Computed values

r2SCAN predicts that orthorhombic diruthenium phosphide in Pnma, no. 62 (spin-restricted) has a mass density of 9.82 g/cm³, a cohesive energy of the solid of 5.77 eV atom⁻¹ and a Fermi-level density of states of 0.674 per eV per atom. When Ru2P (Pnma) is measured, the density is 9.855 g/cm³ (x-ray).
r2SCAN predicts that HfRhGa2 in Cmcm has an E_form of -0.72 eV atom⁻¹.
r2SCAN predicts that K2TiSi3O9 in R3 has a mass density of 2.73 g/cm³, a ΔE vs. competing phases of 5 meV per atom and a cohesive energy of the solid of 6.03 eV atom⁻¹.
r2SCAN predicts that a (20-1)-oriented monoclinic CoHf2Ge2 surface in C2/m, no. 12 has an Ead of O using r²SCAN of -1.756 eV.
r2SCAN predicts that monoclinic TaSr2Na3O6 in C2/m, no. 12 has an average volume per atom of 14.3 Å³/atom.
r2SCAN+rVV10 gives orthorhombic Sc3PN in Cmcm, no. 63 an elastic shear modulus of 92 GPa and a Young modulus of 224 GPa.
r2SCAN+rVV10 predicts that the (0001) surface of MnGe2S4 in R-3m has a surface energy σ of 0.16 J m⁻².
r2SCAN predicts that monoclinic TiScN2 in C2/m, no. 12 has a mass density of 4.86 g/cm³, a ΔE vs. competing phases of 14 meV per atom, a cohesive energy of the solid of 6.62 eV atom⁻¹ and a Fermi-level density of states of 0.27 per eV per atom.
HSE06 gives hexagonal PdY2As2 in P63mc, no. 186 a calculated bandgap of 0.00 eV.
r2SCAN predicts that a (110)-oriented tetragonal W2Ta3 surface in I4/mmm, no. 139 has a surface energy σ of 2.93 J m⁻².
r2SCAN+rVV10 gives a (321)-oriented tetragonal HgTl2SiTe4 surface in I-42m, no. 121 a surface energy σ of 0.36 J m⁻².
r2SCAN+U predicts that triclinic Na12Co4SiO28C4P3 in P1, no. 1 (remark: the magnetic order is undecided) has a magnetic moment of 0.02 μ_B/atom.